{"formula": "NbN", "sg": "Fm-3m", "case": "under a constant hydrostatic pressure of 4 GPa, in shear on (110) along [1-10], other stresses relaxed, stress and strain counted from the hydrostatic state", "xc": "r²SCAN", "remark": "in r2SCAN the structure is unstable, or nearly so, even before it's strained", "ε_⊥ (normal to the slip plane) at shear strain γ = 21% [%]": 11.0}
{"formula": "(111) surface of germanium with one H atop every top-layer Ge atom", "case": "etch step (*Ge)3Ge(NH2) + HF(g) → (*Ge)2GeF(NH2) + *GeH (HF breaking the Ge-Ge back bond), 1.25 nm^2 surface supercell", "xc": "r2SCAN+rVV10", "ΔZPE of activation from the adsorbed state [eV]": -0.17, "ZPVE correction to the saddle-point energy relative to isolated reactants [eV]": -0.07, "ZPE contribution to the adsorption energy of the unreacted adsorbed state [eV]": 0.1, "zero-point vibrational energy correction to the reaction energy, separated reactants to product [eV]": 0.01}
{"formula": "Si₀.₅Ge₀.₅(100)-(2×1):H, one H per dimer atom, with an added O areal density of 1.6 nm⁻²", "case": "recoil ejection of SiO2 from the surface, kick along the outward normal to the group SiO2 as a whole with ligands that it shared with its neighbours, which has 1 Si-Si, 1 Si-Ge and 2 O-Si bonds to the surface and whose Si lies 2.70 Å below the highest atom, 1.22 nm² cell at 0 K, one trajectory after a recoil of 13.35 eV, the departing fragment being the kicked atoms with any ligands that hung on them, less any that have broken away", "xc": "r2SCAN molecular dynamics", "sum of the atomic-sphere magnetic moments of the departing fragment at 8.24 fs [μ_B]": 0.00, "sum of the atomic-sphere magnetic moments of the departing fragment at 17.07 fs [μ_B]": 0.00, "sum of the atomic-sphere magnetic moments of the departing fragment at 28.91 fs [μ_B]": 0.00, "sum of the atomic-sphere magnetic moments of the departing fragment at 42.41 fs [μ_B]": 0.03, "sum of the atomic-sphere magnetic moments of the departing fragment at 58.91 fs [μ_B]": 0.01, "sum of the atomic-sphere magnetic moments of the departing fragment at 78.41 fs [μ_B]": 0.00}
{"formula": "gallium antimonide-I", "case": "Pb_Ga", "xc": "HSE", "remark": "this method missed its lab check", "upper limit of the stable charge-state range [e]": 1, "minimum stable charge state [e]": 0.00}
{"formula": "aqueous cleavage of the Si-N bond of Si(OSi(OH)3)(OH)2-NHSiH3 (a cluster model of nitride with silica on it) by F⁻ with NH4⁺", "case": "1 M pre-complexed etchant, +3 explicit H2O, associative route", "xc": "r2SCAN-D4/SMD//B3LYP-D4", "remark": "this method missed its lab check; the change with temperature is unreliable; ωB97M-V's Si-N barriers are far below those from measured etch rates", "decadic logarithm of the Eyring–Polanyi rate per bond in s⁻¹ at 80 °C with the pre-formed etchant complex at 1 mol dm⁻³": 5.8}
{"formula": "Ge4 S3 Se1", "sg": "P1̄", "case": "Siᵢ, alloy with ordered site occupancies", "xc": "r2SCAN+rVV10 with HSE06 band edges", "remark": "a charge may not be stable; a lower state may be missing", "E(4+/2+) - E_VBM [eV]": 0.13, "E_CBM - E(4+/2+) [eV]": 1.49}
{"formula": "tetragonal STO", "sg": "I4/mcm", "case": "Mn_Ti, charge 0, spin 3/2, about C1 symmetry, nucleus: Ti with 6 O at 1.87 to 2.04 Å, 3.87 Å from the atom with the most spin, mean of 3 alike", "xc": "PBEsol on HSE06 geometries", "remark": "some of the distortion may be the host's own; its structure isn't quite that of the measured centre", "∫(ρ↑ − ρ↓) dV over the atom's Voronoi cell [electrons]": 0.006}
{"formula": "conversion of adsorbed N₂O to adsorbed NO plus adsorbed nitrogen on Ir(111) covered beforehand by 1.9 hfac per nm²", "case": "1.61 nm² cell, hfac: hexafluoroacetylacetonate", "xc": "rev-vdW-DF2", "remark": "not checked against measurements", "surface reaction energy ΔE, each adsorbate in its own cell [eV]": -1.26}
{"formula": "amorphous In-Zn oxide (In:Zn = 1:3)", "case": "O atom (of a hydroxyl; neighbours Zn at 2.06 Å (which has 4 O), In at 2.16 Å (5 O), In at 2.30 Å (6 O); H at 1.019 Å; 1.02 Å from the defect) at interstitial H (charge +1; as a hydroxyl; nearest metals Zn at 2.3 Å, Zn at 2.4 Å, In at 2.6 Å, In at 2.8 Å and In at 2.9 Å), 1 eV broadening, energy scale calibrated to ZnO's measured peak", "xc": "LAK with a full core hole on r2SCAN geometries", "remark": "such values missed their lab check; a learned potential made the glass", "oxygen K-edge XAS onset (0.25 Mb cross-section threshold) [eV]": 533.24, "O K-edge XAS centroid (528–548 eV) [eV]": 539.35, "O K-edge NEXAFS peak position (1st of 2) [eV]": 536.5, "O K-edge NEXAFS peak energy (2nd peak out of 2) [eV]": 539.5}
{"formula": "zinc blende cadmium telluride", "sg": "F4̄3m", "case": "(P_Te–P_Te) defect complex, charge +1, C2v symmetry, local vibrational mode: the highest of 5, shared by the defect's P and P", "xc": "HSE06 at r2SCAN's lattice", "harmonic wavenumber for a supercell of 64 lattice sites with single-k-point sampling [1/cm]": 484}
{"formula": "Al7 N8 Sc1", "sg": "Cm", "case": "Sr_Al, alloy with ordered site occupancy, 2a crystallographic site with 4 adjacent nitrogen atoms, 1.91 Å away on average", "xc": "r2SCAN with HSE06 band edges + a polaron self-interaction correction", "remark": "such peaks were too low in GaN; this method missed its lab check on levels", "E_em (radiative e⁻ capture, initial charge 0) [eV]": 3.05}
{"formula": "4H-silicon carbide", "case": "(Sc_Si–O_C) defect complex, at the h site of C and the k site of Si, spin moment 0 μB in charge state +1 and 1 μB in charge state 0", "xc": "DD-r2SCAN", "remark": "such values missed their lab check", "reorganisation energy λ for q = +1, starting at the q = 0 equilibrium geometry [eV]": 1.16, "mean number of phonons emitted (Huang–Rhys factor) on relaxing in charge state +1 from the charge 0 geometry": 25, "effective phonon energy at charge +1, +1/0 configuration coordinate [meV]": 44, "effective phonon energy at charge 0, +1/0 configuration coordinate [meV]": 40, "free-to-bound emission linewidth at 0 K (hole capture in charge state 0) [eV]": 0.44}
{"formula": "bare Si(100), with buckled dimers (p(2×2))", "case": "reaction AlEt3 → AlEt2* + Et* (dissociative adsorption), 1.18 nm² cell", "xc": "r2SCAN+rVV10", "remark": "its k-points omit Γ, so the gap may be too wide", "pre-reaction HOMO level of the slab relative to E_vac [eV]": -5.35, "slab LUMO energy relative to vacuum before the reaction step [eV]": -4.90}
{"formula": "cubic BN (F-43m) with Se at 6.25% of the N positions and a dopant density of 5.3 × 10²¹ /cm³", "case": "periodic neutral impurities, r2SCAN lattice of the undoped host, spin-orbit coupling neglected", "xc": "r²SCAN", "remark": "the same calculation in HSE06 missed its lab check", "computed energy gap change due to doping, between the band edges of host character [eV]": -0.703}
{"formula": "beta-silicon nitride", "case": "(V_N–C_Si) defect complex, on N bonded to 3 Si at 1.73 Å on average, magnetization 1 μB per cell at charge 0 and 0 μB per cell at charge -1, not the lowest-energy form at charge -1", "xc": "r²SCAN", "remark": "such barriers missed their lab check, and real ones can be far lower", "height of the crossing point above the initial-state minimum in the configuration coordinate diagram, electron capture at q = 0 [eV]": 0.11, "Marcus activation energy for electron capture by the defect in charge state 0 [eV]": 0.01, "classical barrier to hole trapping by the defect in charge state -1, from configuration-coordinate curves [eV]": 0.74, "Marcus-theory energy barrier to hole capture, initial charge -1 [eV]": 0.67}
{"formula": "Ge-doped 2H-MoTe₂ (P63/mmc) with 2.08% of Te sites substituted (5.4×10²⁰ cm⁻³)", "case": "bulk layered structure, periodically repeated neutral impurities, r2SCAN+rVV10 lattice of the pure host, spin-orbit coupling not included", "xc": "LAK on r2SCAN+rVV10 geometries", "remark": "not checked against measurements", "doping-induced energy shift of the bottom level of the split CB edge manifold [eV]": -0.011, "unfolded spectral weight of the lowest component of the split conduction band minimum [%]": 80, "change in energy on doping of the second-lowest level arising from the conduction band edge splitting [eV]": 0.057, "unfolding weight of the second CBM sublevel in order of increasing energy [%]": 10}